{"formula": "Ru(C2H4)F4* dissociation into RuF4* and C2H4* on Ru(0001)", "xc": "harmonic transition-state theory on r2SCAN+rVV10//rev-vdW-DF2", "remark": "the same calculation in rev-vdW-DF2 missed its lab check on barriers", "log₁₀ of the forward rate constant k_f (s⁻¹) at 200 °C": 6.2, "log₁₀ of the forward rate constant k_f (s⁻¹) at 300 °C": 7.3, "log₁₀ of the forward rate constant k_f (s⁻¹) at 400 °C": 8.1, "log10 of the reverse rate coefficient in s⁻¹ per surface site at 300 °C, for unit coverages of the reacting species": 4.1}
{"formula": "elementary step SiH3N(CH3)2* + * → SiH2N(CH3)2* + H* on Mo(110)", "xc": "harmonic transition-state theory on RPBE//rev-vdW-DF2", "remark": "it probably has a faster way to split", "log₁₀ of the forward rate constant k_f (s⁻¹) at 200 °C": 12.7, "log₁₀ of the forward rate constant k_f (s⁻¹) at 300 °C": 12.8, "log₁₀ of the forward rate constant k_f (s⁻¹) at 400 °C": 12.9, "log10 of the reverse rate coefficient in s⁻¹ per surface site at 300 °C, for unit coverages of the reacting species": 9.9, "log10 of the reaction probability per gas-surface collision at 300 °C": 0.0}